Simulation summary

Q: What does r2SCAN give for zirconium tungsten telluride (Zr6WTe2) [P-62m]?
A: The W spin moment magnitude (with SOC) is 0.19 Bohr magnetons and the net spin magnetisation including spin-orbit coupling is 1.05 μB per formula unit.

Q: What does HSE06 give for rubidium nickel gold bromide (Rb2NiAuBr6) [I4/mmm]?
A: The calculated VBM–CBM gap is 0.98 eV.

Q: What does r2SCAN give for thallium cadmium aluminum fluoride (TlCdAlF6) [Imma]?
A: The electron occupation of the 6s subshell per thallium atom is 1.9, the occupied Tl 6s band center relative to the valence band maximum is -1.26 eV, the electron occupation of the 6p subshell per thallium atom is 0.3, the occupied Tl 6p band center relative to the valence band maximum is -2.42 eV, the electron occupation of the 4d subshell per cadmium atom is 10 and the occupied Cd 4d band center relative to the valence band maximum is -5.15 eV.

Q: What does r2SCAN+rVV10 give for cesium magnesium plutonium chloride (Cs3Mg2PuCl9) [P-3m1]?
A: The E_above_hull is 21 meV/atom, the cohesive energy of the solid is 3.76 eV atom⁻¹, the density is 3.95 g/cm3 and the formation energy with SOC is -2.302 eV atom⁻¹.